[optB86b-vdW] brucite MgH₂O₂ [P-3m1], freestanding sheet, layer count 5: electron affinity (EA) = 1.59 eV
[PBEsol] Zn5S2Se2Te [Imm2]: E_f = -0.65 eV per atom